When Y2RuRhZn in Imm2 is calculated with r2SCAN, the mean Bader charge (Y) is 1.59 e, the mean Bader charge (Ru) is -1.49 e, the mean Bader charge (Rh) is -1.51 e and the mean Bader charge (Zn) is -0.19 e.